HSE06 predicts that substitutional tungsten (W_Ga) with additional hydrogen near the a-Al2O3/a-InGaZnO4 heterointerface (2.6 Å from interface 2 on the amorphous InGaZnO4 side) (remark: one site in one model; includes a wider rearrangement of the stack; an unsure charge correction; its depth differs with its charge; not checked against measurements) has a binding energy relative to interstitial H 4.7 Å into amorphous InGaZnO4, bound positive, Fermi level at the amorphous InGaZnO4 valence band edge of 0.02 eV, a binding energy versus interstitial H 4.7 Å into amorphous InGaZnO4, positive if bound, EF at the center of the a-InGaZnO4 band gap of 0.02 eV and an Eb (positive if bound) vs. interstitial H 4.7 Å into amorphous InGaZnO4, EF at the conduction band minimum of amorphous InGaZnO4 of 0.02 eV.